DFT results

PET-OMat-S (machine-learned potential) run on CCa2GeOs2Si (No. 8) finished: transverse acoustic velocity v_T in polycrystalline form = 2.700 km/s, Θ_D (elastic) = 340.8 K
DFT (PBEsol) run on ordered SrMgSi0.75Ge0.25 (No. 6) finished: transverse acoustic velocity v_T in polycrystalline form = 3.218 km/s, Θ_D (elastic) = 362.7 K
DFT (PBEsol) run on Ga3Al3P5As (P3m1) finished: transverse acoustic velocity v_T in polycrystalline form = 3.653 km/s, Θ_D (elastic) = 440.5 K
DFT (r2SCAN) run on CFLuN2 (No. 63) finished: transverse acoustic velocity v_T in polycrystalline form = 2.937 km/s, Θ_D (elastic) = 433.1 K
PET-OMAD-S (machine-learned potential) run on B8CrFe (No. 10) finished: transverse acoustic velocity v_T in polycrystalline form = 6.813 km/s, Θ_D (elastic) = 1163 K
SG4 run on ordered KIn0.5Ga0.5H2 (No. 38) finished: transverse acoustic velocity v_T in polycrystalline form = 1.937 km/s, Θ_D (elastic) = 237.9 K
DFT (PBEsol) run on BaCa5HfO8 (Immm) finished: transverse acoustic velocity v_T in polycrystalline form = 3.628 km/s, Θ_D (elastic) = 483.4 K
DFT (PBEsol) run on Sr3Ca5As4 (C2) finished: transverse acoustic velocity v_T in polycrystalline form = 2.650 km/s, Θ_D (elastic) = 286.1 K
PET-OMat-S (machine-learned potential) run on BiLaNa2STe3 (No. 6) finished: transverse acoustic velocity v_T in polycrystalline form = 1.622 km/s, Θ_D (elastic) = 168.8 K
DFT (PBEsol) run on ScGaAl2N4 (Cmmm) finished: transverse acoustic velocity v_T in polycrystalline form = 5.594 km/s, Θ_D (elastic) = 874.9 K
DFT (PBEsol) run on Na2ScAsS4 (P2/m) finished: transverse acoustic velocity v_T in polycrystalline form = 3.378 km/s, Θ_D (elastic) = 412.6 K
MACE-MPA-0 (machine-learned potential) run on ordered NiAl0.75In1.25 (No. 215) finished: transverse acoustic velocity v_T in polycrystalline form = 2.237 km/s, Θ_D (elastic) = 282.4 K
MACE-MPA-0 (machine-learned potential) run on Fe4As3PTe4 (P1) finished: transverse acoustic velocity v_T in polycrystalline form = 3.065 km/s, Θ_D (elastic) = 384.6 K
MACE-MPA-0 (machine-learned potential) run on Cs2PdPt2Se4 (No. 69) finished: transverse acoustic velocity v_T in polycrystalline form = 0.954 km/s, Θ_D (elastic) = 101.8 K
PET-OMAD-S (machine-learned potential) run on CSi6Sn3 (No. 8) finished: transverse acoustic velocity v_T in polycrystalline form = 3.114 km/s, Θ_D (elastic) = 371.7 K
MACE-MPA-0 (machine-learned potential) run on Ba2SrLaO4 (C2/m) finished: transverse acoustic velocity v_T in polycrystalline form = 2.633 km/s, Θ_D (elastic) = 321.1 K
HISS run on CaAg2SiS4 (I222) finished: transverse acoustic velocity v_T in polycrystalline form = 1.808 km/s, Θ_D (elastic) = 218.9 K
DFT (PBEsol) run on AsBaSbSrZn (No. 6) finished: transverse acoustic velocity v_T in polycrystalline form = 1.748 km/s, Θ_D (elastic) = 183.2 K
DFT (r2SCAN) run on Cl6MgMo (No. 148) finished: transverse acoustic velocity v_T in polycrystalline form = 2.664 km/s, Θ_D (elastic) = 308.7 K
hybrid DFT (HSE06) run on AlCo3GaSr (No. 194) (remark: doubtful) finished: transverse acoustic velocity v_T in polycrystalline form = 2.800 km/s, Θ_D (elastic) = 354.4 K
DFT (PBEsol) run on GaB4As4Sb (I-4) finished: transverse acoustic velocity v_T in polycrystalline form = 4.089 km/s, Θ_D (elastic) = 533.1 K
DFT (PBEsol) run on Ba3MgZn2Cu6 (C2/m) finished: transverse acoustic velocity v_T in polycrystalline form = 1.871 km/s, Θ_D (elastic) = 221.5 K
DFT (PBEsol) run on BaCaO4Pd (No. 10) finished: transverse acoustic velocity v_T in polycrystalline form = 2.963 km/s, Θ_D (elastic) = 388.1 K
DFT (PBEsol) run on BiLaO8V2 (No. 119) finished: transverse acoustic velocity v_T in polycrystalline form = 2.510 km/s, Θ_D (elastic) = 344.5 K
SevenNet-0+D3(BJ) (machine-learned potential) run on BaN2S2Sr4 (No. 12) finished: transverse acoustic velocity v_T in polycrystalline form = 2.187 km/s, Θ_D (elastic) = 246.3 K
hybrid DFT (HSE06) run on CuGdGe2Mn (No. 119) finished: transverse acoustic velocity v_T in polycrystalline form = 2.700 km/s, Θ_D (elastic) = 339.1 K
MACE-MPA-0 (machine-learned potential) run on Cr3Sb8W (No. 89) finished: transverse acoustic velocity v_T in polycrystalline form = 2.022 km/s, Θ_D (elastic) = 242.8 K
DFT (PBEsol) run on HfSi (Cmcm) finished: transverse acoustic velocity v_T in polycrystalline form = 3.091 km/s, Θ_D (elastic) = 400.0 K
PET-OMAD-S (machine-learned potential) run on Cd3Mg2Se4Te2Zn (No. 1) finished: transverse acoustic velocity v_T in polycrystalline form = 1.702 km/s, Θ_D (elastic) = 186.8 K
DFT (PBEsol) run on La5O12Sc2Y (No. 1) finished: transverse acoustic velocity v_T in polycrystalline form = 2.896 km/s, Θ_D (elastic) = 386.4 K
DFT (PBEsol) run on ordered Cs2Si0.5Ge0.5S3 (No. 8) finished: transverse acoustic velocity v_T in polycrystalline form = 1.387 km/s, Θ_D (elastic) = 144.3 K
DFT (PBEsol) run on Cs2F6GaRb (No. 12) finished: transverse acoustic velocity v_T in polycrystalline form = 1.752 km/s, Θ_D (elastic) = 219.1 K